DFT results

TiNbO4 (P-4m2) by r2SCAN (remark: doubtful: it includes the strain energy of another functional's geometry) => formation energy -2.87 eV/atom
NaH2As3O9 (P-1), +1% biaxial strain in the (001) plane, other dimensions held by r2SCAN+rVV10 => mean electron effective mass 0.52 m_e